DFT results

Q: What does r²SCAN give for Tl3Sr2YO8 (P21/m) (partner: Pt(111))?
A: The work of adhesion at the interface with Pt(111) calculated with the r2SCAN functional is 1.89 J/m2, the Wad/W_coh with Pt(111) (r2SCAN) is 0.55 and the interfacial energy with Pt(111) (r2SCAN) is 0.80 J/m2.